We ran DFT-r2SCAN on inverse Heusler Fe2CoGa and found that its net magnetization is 1.60 μ_B/atom. When Fe2CoGa (L2_1, Fm-3m) is measured, the saturation moment per atom is 1.27 μB. We ran DFT-r2SCAN on BeHf6N4(013) in Cmcm and found that its WF is 3.91 eV. We ran vdW-DF3-opt2 on ZrSnTe4 in Cmc21 and found that its net magnetization is 0.00 μ_B/atom. We ran DFT-r2SCAN on BiAlO3 in R3m and found that its ΔEf is -2.27 eV/atom.